Calculated properties

1. free-standing (111) slab of polar orthorhombic (Pca21) Hf₀.₅Zr₀.₅O₂ with 5 cation layers, 2 H₂O adsorbed for every 45 Å² of each face, alternately stacked Hf and Zr planes, polar direction parallel to c: LDA on r2SCAN+rVV10 geometries (remark: not checked against measurements) energy of the crystal that it was cut from relative to the bulk monoclinic (P21/c) phase 43.3 meV per cation
2. free-standing (011) slab of polar orthorhombic (Pca21) ZrO₂ with 16 cation layers, polar axis along c, clean surfaces, labeled by the as-cut polarization: PBEsol on r2SCAN+rVV10 geometries (remark: not checked against measurements) energy of the crystal that it was cut from relative to the bulk monoclinic (P21/c) phase 52.3 meV per cation
3. free-standing (011) slab of antipolar orthorhombic (Pbca) HfO₂ with 3 cation layers, bare slab, Miller indices for a 10.0 × 5.2 × 5.0 Å cell: HSE06 on r2SCAN+rVV10 geometries (remark: not checked against measurements) energy of the crystal that it was cut from relative to the bulk monoclinic (P21/c) phase 57.8 meV per cation